DFT results

Within r²SCAN+rVV10, the (010) surface of Ba2Pd2Sn (Immm) is found to have a work function Φ of 3.01 eV. Within r²SCAN, the (010) face of Y2Ge3 (Immm, orthorhombic) is found to have a work function Φ of 4.18 eV. Within r²SCAN, the (211) surface of La2Pt2O7 (Fd-3m) is found to have a work function Φ of 4.85 eV. Within GGA-PBEsol, the (001) surface of La2Te (I4/mmm) is found to have a work function Φ of 2.29 eV. Within r²SCAN, the (10-1) face of WGeAs (C2/m, monoclinic) is found to have a work function Φ of 4.86 eV. Within r²SCAN, the (0001) face of NaSc2S3 (P-3m1, trigonal) is found to have a work function Φ of 1.55 eV. The (101) surface of TaFeAs (Pnma) was studied in r²SCAN, where its work function Φ equals 4.12 eV. Within r²SCAN, the (211) face of ScTaRu2 (Fm-3m, cubic) is found to have a work function Φ of 3.58 eV.